Simulation summary

We ran r2SCAN+rVV10 on K3Mn5Al2TiO16 (space group P-1) (remark: the magnetic order is undecided) and found that its net magnetic moment μ is 0.30 μ_B/atom.

We ran DFT-r2SCAN on Nb6Si (space group C2/m) and found that its net magnetic moment μ is 0.00 μ_B/atom.